Crystal, Space group, System, Functional, Remark, Result
Ca4MgTe5, R-3m, -, GGA-PBEsol, -, heat of formation -1.49 eV/atom
V2AgGa, P4/mmm, -, GGA-PBEsol, -, "minimum optical phonon frequency ω_min at the Γ point (imaginary modes negative) 147.4 cm-1; ρab (phonon-limited, 300 K) 22.38 μΩ·cm; phonon-limited resistivity along the c axis at 300 K 42.27 μΩ·cm; e-ph coupling constant 0.485; average distance an electron travels between collisions at 300 K 3.779 nm"
VCrPt4, Pmmm, -3% [010] uniaxial strain, SevenNet-l3i5 (machine-learned potential), without LO-TO splitting, highest phonon wavenumber at q = 0 (without LO–TO splitting) 252 cm-1
Ta4RhAu3, I4/mmm, -, HSE06, -, longitudinal wave speed cL in a polycrystal 4.502 km/s; transverse acoustic velocity vT in polycrystalline form 2.375 km/s; Debye temperature from elastic constants 309.3 K